Simulation summary

[HSE06 on r2SCAN+rVV10 geometries] Sr-doped antipolar orthorhombic Pbca Hf0.5Zr0.5O2 with 3.12% Sr on the cation sites and 1.56% charge-compensating O vacancies on the O sites, coherent with the (001) plane of the polar phase at +3% biaxial strain, in its own most stable orientation, one SQS supercell (Zr16Hf15SrO63) (remark: not checked against measurements): highest filled level relative to the polar Pca21 film's (aligned at the anions) = -0.16 eV, lowest empty level relative to the polar Pca21 film's (aligned at the anions) = 0.34 eV
[HSE06 on r2SCAN+rVV10 geometries] antipolar orthorhombic (Pbca) HfO2 with Y on 6.25% of the cation sites and Ta on 6.25% of the cation sites, clamped to the polar phase's (001) plane at +2% biaxial strain, in its own lowest orientation, one quasi-random Hf28Y2Ta2O64 cell (remark: not checked against measurements): highest filled level relative to the polar Pca21 film's (aligned at the anions) = -0.05 eV, lowest empty level relative to the polar Pca21 film's (aligned at the anions) = -0.16 eV